DFT results

Task: estimate the r2SCAN with semicore states result for an O atom (bonded to 2 Ga and 1 Zn at 1.84 to 1.95 Å) in low-density non-crystalline InGaZnO₄ (mass density 5.24 g/cm³) (defect-free, quenched sample 3) (remark: such values missed their lab check; a learned potential made the glass).
Answer: quadrupole coupling C_Q of ¹⁷O 5.53 MHz